First-principles data

When ordered HgTe0.75Se0.25 (P-43m) is calculated with HSE, the computed E_gap is 0.00 eV.

When Ca2SnSe4 (Cmmm) is calculated with HSEsol, the computed E_gap is 1.18 eV.

We ran r²SCAN on Ta5Ga3 (I4/mcm) and found that its computed E_gap is 0.00 eV.

We ran HSE on LuYO3 (P6_3cm) and found that its computed E_gap is 4.77 eV.

When AgHg2BSe4 (I-4) is calculated with HSE, the computed E_gap is 0.67 eV.

When rhodium(III) oxide (Pbcn) is calculated with G0W0 with spin-orbit coupling, the computed E_gap is 1.48 eV. Experiment gives Rh2O3 (Rh2O3-I, corundum, R-3c) an optical gap of 1.22 eV (indirect, weak transition near 830 nm, reflectance).

We ran HSE on Cu2Ga2TeS3 (C2) and found that its computed E_gap is 1.81 eV.

We ran HSE06 with spin-orbit coupling on CuAu-type In0.5Ga0.5As and found that its computed E_gap is 0.58 eV. Experiment gives In0.5Ga0.5As (alloy, F-43m) a band gap of 0.72 eV (polycrystal, 300 K, direct, n = 5e16 to 2.5e18 cm-3, photoconductivity).

When Pt39Ag26F (R3) (ISPIN = 1) is calculated with r²SCAN, the computed E_gap is 0.00 eV.

We ran HSE on lanthanum arsenate (I4_1/a) and found that its computed E_gap is 6.28 eV.

We ran r²SCAN on LiNd4Se5 (I4/m) (remark: 4f levels left out) and found that its computed E_gap is 0.00 eV.

When ordered Cd0.75Zn0.25Te (I-42m) is calculated with G0W0 with spin-orbit coupling, the computed E_gap is 1.72 eV.

When Na3Sr3GaAs4 (P6_3mc) is calculated with an optimally tuned hybrid with spin-orbit coupling, the computed E_gap is 1.30 eV.

We ran r²SCAN on Y3Mg2Pd3 (Cmcm) and found that its computed E_gap is 0.00 eV.

We ran QSGW on Hg2CdTeSe2 (Cmc2_1) and found that its computed E_gap is 0.65 eV.

When ordered AgTe1.5S0.5 (Cc) is calculated with r²SCAN+rVV10, the computed E_gap is 0.06 eV.

When Ta3Al (Pm-3n) (ISPIN = 1) is calculated with r²SCAN, the computed E_gap is 0.00 eV. Experiment gives Ta3Al (phase not stated) a band gap of 0 eV (metallic, no gap).

We ran HSE on silver niobate (C2/m) and found that its computed E_gap is 3.11 eV. In the lab, AgNbO3 (perovskite) shows a band gap of 2.8 eV.

We ran r²SCAN on ErCo2Si2 (I4/mmm) (remark: 4f levels left out) and found that its computed E_gap is 0.00 eV.

We ran HSE on Gd2W4O15 (P21/c) and found that its computed E_gap is 5.48 eV.

We ran HSE on GaSiO3 (C2/c) and found that its computed E_gap is 4.25 eV.

We ran GW (G0W0 from r²SCAN) on PbMg15Ta8N24 (P1) (start: r²SCAN) and found that its computed E_gap is 3.18 eV.

We ran HSE on RbLiPbF6 (P-31c) and found that its computed E_gap is 5.71 eV.

When NaBi3O4Br2 (Amm2) is calculated with HSE, the computed E_gap is 3.20 eV.